Computed values

Q: What does rev-vdW-DF2 give for the band of the O-H stretch of hydrogen-bonded OH bonded to two Zr (3 modes per cell) at the reacting site before the step O-H* + SiMe3(NMe2) → O-SiMe3* + HNMe2 on hydroxylated monoclinic ZrO2(001), with 7.5 bridging OH per nm² (1.1 nm² cell) (remark: such values missed their lab check in r2SCAN+rVV10)?
A: The harmonic wavenumber (intensity-weighted mean) is 3395 cm-1.

Task: estimate the DFT (LDA) result for rock-salt MgO with 2 Al for Mg and 2 N for O in 16 formula units (lowest arrangement found, stress-free, space group Fmmm, pseudocubic axes a ≤ b ≤ c) (remark: the same calculation in r2SCAN+rVV10 missed its lab check).
Answer: soft-mode frequency along a 229 cm-1, soft-mode frequency along b 229 cm-1, soft-mode frequency along c 310 cm-1, soft-mode share of the ionic permittivity along a 0.19, soft-mode share of the ionic permittivity along b 0.19 and soft-mode share of the ionic permittivity along c 0.12

Task: estimate the DFT (r2SCAN) result for Hf (space group P6₃/mmc, No. 194) (pure shear stress on the (0001) plane in the [21̄1̄0] direction).
Answer: strain energy (at 1.4% shear strain) 0.8 meV/atom, strain energy (at 3.5% shear strain) 5.3 meV/atom, strain energy (at 7% shear strain) 20.7 meV/atom, strain energy (at 10.5% shear strain) 44.6 meV/atom, strain energy (at 14% shear strain) 74.2 meV/atom and strain energy (at 17.5% shear strain) 106.8 meV/atom

Task: estimate the r2SCAN+rVV10 result for In on W's site in free-standing monolayer 2H-WS2 (remark: such values missed their lab check).
Answer: transition level below conduction band (-1/-2) -0.19 eV

Task: estimate the DFT (r2SCAN) result for the 10 O atoms (those within 4 Å of the defect) at an O vacancy (charge 0; the missing O was bonded to 3 In and 1 Zn; nearest metals In at 1.6 Å, Zn at 1.8 Å, In at 2.0 Å, In at 2.9 Å and In at 3.7 Å) in amorphous In-Zn oxide (In:Zn = 2:1) (remark: not checked against measurements; a learned potential made the glass; includes a lasting rearrangement of the glass).
Answer: mean initial-state O 1s binding-energy shift (relative to the same atoms without the defect) 0.20 eV

Q: What does hybrid DFT (HSE06) give for an N vacancy with added H near the Al₂O₃/GaN(0001) interface (Al₂O₃/GaN interface 1, gallium-polar (0001) orientation of the GaN, 4.1 Å into the GaN) (remark: one site in one model; the passivant doesn't stay bonded at the defect; not checked against measurements)?
A: The binding energy (positive if bound) relative to a free H atom (charge +2 before and after) is 3.31 eV, the binding energy (positive if bound) relative to a free H atom (Fermi level at the VBM of GaN) is 2.79 eV and the binding energy (positive if bound) relative to a free H atom (Fermi level at mid-gap of GaN) is 2.15 eV.

Task: estimate the DD-PBE0 on HSE06 geometries result for the complex formed by a Mg atom occupying an Al lattice site and a F atom occupying an O lattice site in corundum (Al₂O₃) (charge +1, spin 1/2, about C1 symmetry, nucleus: Al with 6 O at 1.82 to 2.08 Å, 2.08 Å from the atom with the most spin) (remark: HSE06, which gave the structure, may spread the hole too far; the isotropic part lacks core polarization).
Answer: isotropic ²⁷Al hyperfine coupling a -9.49 MHz and axial ²⁷Al hyperfine coupling b (A∥ = a + 2b) 1.00 MHz

Q: What does transition-state theory on r2SCAN+rVV10 give for the reaction Na-O + H2 → Na-H + H-O of one molecule with one Na-O bond in amorphous Na2Si2O5 (at one 2.24 Å bond picked as typical, with the attacked Na bonded to 5 O, and the leaving O to 1 Si and 3 Na at angles of 86°, 116° and 120° to the bond) (remark: not checked against measurements; a learned potential made the glass; other bonds change too; the search is unsure in glasses with a metal; rough, as the saddle's unstable mode wasn't resolved; the attacked bond doesn't fully break; no tunnelling or back reaction)?
A: The log10 of the rate constant in s⁻¹ (once the molecule is beside the bond, 400 °C) is 5.9 and the log10 of the rate constant in s⁻¹ (once the molecule is beside the bond, 900 °C) is 8.0.

Q: What does TASK give for H_i near the o-Hf₀.₅Zr₀.₅O₂(100)/a-Al₂O₃ interface (0.2 Å into orthorhombic Hf₀.₅Zr₀.₅O₂ from interface 2, bonded to 1 O in charge state +1 and to 1 Al in charge state -1) (remark: one site in one model; the H stays a proton, with its electrons on the stack's own atoms; its depth differs with its charge; the same calculation in HSE06 missed its lab check)?
A: The effective correlation energy U (charge 0) is -3.22 eV.

Q: What does RPBE//rev-vdW-DF2 give for (CH₃)₃CNH* → CH₃C(CH₃)NH* + CH₃* on Hf/N-terminated HfN(100)?
A: The activation barrier from the adsorbed reactant is 1.45 eV.

Task: estimate the DFT (r2SCAN) result for S on O's site next to Sc on Hf's site in monoclinic HfO2 (space group P21/c) (charge -1, on the O site with 3 Hf at 2.04 to 2.14 Å, atom: S with 1 Sc at 2.35 Å, 4 Hf at 2.37 to 3.15 Å and 8 O at 2.72 to 3.03 Å, part of the defect).
Answer: Bader charge of S (ground state) -1.13 e

Task: estimate the PBEsol on r2SCAN geometries result for Ca impurity in Cu (space group Fm3̄m, No. 225) (remark: the same calculation in r2SCAN missed its lab check on differences between solutes).
Answer: equilibrium activation energy of diffusion by vacancies, from its most stable site 1.46 eV

Q: What does DFT (r2SCAN) give for a pair of substitutional tantalum (replacing molybdenum) and interstitial carbon atoms in Mo (space group Im3̄m, No. 229) (separated by 3.53 Å, 2 host atoms adjacent to both, 6 Mo around C, 108-site supercell)?
A: The shortest C-Mo distance is 1.95 Å.

Q: What does DFT-PBEsol give for Pd_4 on TiN(111):O, with O in all sites of the next N layer (without surface reaction) (remark: the same calculation in r2SCAN+rVV10 missed its lab check; an idealized termination)?
A: The energy of the heaped or upright form less the flat-lying form is -1.06 eV.

Q: What does r2SCAN+rVV10//rev-vdW-DF2 give for the surface step Al(CH₃)₂* → Al(CH₃)* + CH₃* on aluminum/copper-terminated θ-CuAl₂(101) (remark: the same calculation in rev-vdW-DF2 missed its lab check)?
A: The activation barrier from the adsorbed reactant is 0.32 eV.

Task: estimate the harmonic transition-state theory on RPBE//rev-vdW-DF2 result for the reaction Rh(hfac)* → Rh* + hfac* on Rh(100) (hfac: hexafluoroacetylacetonate).
Answer: log10 of the backward rate constant in s⁻¹ (300 °C, per site at unit coverages) 7.3